Calculations on zinc selenide (ZnSe) (F4̄3m) ((111)[11̄0] shear loading, all other σij = 0) with r2SCAN yield a Zn-Se bond length (most elongated bond of this type) under a shear strain of 17.5% of 2.480 Å, a Zn-Se bond length (most elongated bond of this type) under a shear strain of 21% of 2.490 Å, a Zn-Se bond length (most elongated bond of this type) under a shear strain of 24.5% of 2.502 Å, a Zn-Se bond length (most elongated bond of this type) under a shear strain of 28% of 2.515 Å, a Zn-Se bond length (most elongated bond of this type) under a shear strain of 31.5% of 2.530 Å and a Zn-Se bond length (most elongated bond of this type) under a shear strain of 35% of 2.547 Å.